## EuMg5 [P6/mmm, No. 191]
DFT (PBEsol) results
spin polarisation near the Fermi level: 50.76 %
largest spin moment on one atom: 6.937 μB

## EuMnAlIn2 [P4/mmm, No. 123]
DFT (PBEsol) results
spin polarisation near the Fermi level: 57.89 %
shear modulus (Hill average): 28.50 GPa
Young's modulus (Hill average): 75.39 GPa
elastic constant C11: 208.4 GPa
elastic constant C12: 4.01 GPa
elastic constant C13: 9.62 GPa

## Rb2KRuF6 [Fm-3m, No. 225]
DFT (PBEsol) results
spin polarisation near the Fermi level: -99.98 %
largest spin moment on one atom: 0.814 μB

## WIrCoCu [F-43m, No. 216]
hybrid DFT (HSE06) results
spin polarisation near the Fermi level: 70.84 %

## NiAgB2F8 [P-3m1]
vdW-DF-C09 results
spin polarisation near the Fermi level: -81.65 %
largest spin moment on one atom: 1.113 μB

## BaV3O8 [C2/m], +1% biaxial strain in the (001) plane
DFT (PBEsol) results
spin polarisation near the Fermi level: 76.57 %
largest spin moment on one atom: 0.804 μB
energy relative to the unstrained cell: 0.694 meV/atom
mean in-plane stress, positive in tension: 1.011 GPa

## FeCo4Pt [P6/mmm, No. 191], +4.5% shear strain between [0001] and [11-20]
r2SCAN+rVV10 results
spin polarisation near the Fermi level: -65.02 %
largest spin moment on one atom: 3.056 μB
energy relative to the unstrained cell: 1.227 meV/atom
shear stress: 0.375 GPa

## Mg2LaSmCu4 [P-6m2, No. 187], +1% uniaxial strain along [0001], other dimensions held
DFT (PBEsol) results
spin polarisation near the Fermi level: 65.38 %
largest spin moment on one atom: 5.516 μB
energy relative to the unstrained cell: 0.382 meV/atom
uniaxial stress, positive in tension: 0.589 GPa